compound; space group; theory; result
SnSbBS4; P21; HSE06 hybrid DFT; "calculated least direct gap 2.39 eV; calculated band gap with spin-orbit coupling 2.18 eV; calculated least direct gap with spin-orbit coupling 2.37 eV"
MgHf4SnC2; P-6m2; r2SCAN meta-GGA; "colour CIELAB (L*) 76; colour CIELAB (a*) 5; colour CIELAB (b*) 8; colour CIELAB (C*) 10"
Tb4FeGa12; Im-3m; r2SCAN meta-GGA; "shear modulus 55.6 GPa; Young's modulus 137 GPa; Poisson ratio 0.23; density 8.11 g/cm³; hydrostatic bulk modulus 83.5 GPa; universal anisotropy index 0.00"
Ba4GaAl3; Pmm2; r2SCAN meta-GGA; calculated band gap 0.00 eV
CoPt7; Fm-3m; r2SCAN meta-GGA; "states at the Fermi level per eV per atom of its element (Co 3d) 0.24; states at the Fermi level per eV per atom of its element (Pt 5d) 0.96"
SrPt3In2; P6/mmm; r2SCAN meta-GGA; resistivity times mean free path along worst axis 35.7 ×10⁻¹⁶ Ω m²
LaYZn2As2O2; P4mm; r2SCAN meta-GGA; "electron mass (in the ab plane) 0.20 m_e; electron mass (along c) 1.4 m_e"
Pd6Au5Ga; Immm; r2SCAN meta-GGA; states at the Fermi level 0.26 per eV per atom